DFT results

crystal, system, method, remark, Fermi-level-independent charge state within the band gap of Si [e]
an N dangling bond (backed by two Si) with Se in place of the N near the interface of Si2N2O on Si(001), 0.4 Å into the amorphous Si2N2O from interface 1, DFT-r2SCAN, one site in one model; shallow levels aren't counted, 0.00
interstitial O atom close to the interface between SiO₂ and Si(001) (model no. 2), "0.0 Å into the Si from interface 1, bonded to 2 Si at charge 0", DFT-HSE06, one site in one model; shallow levels aren't counted; the defect moves or rebonds away from this site, 0.00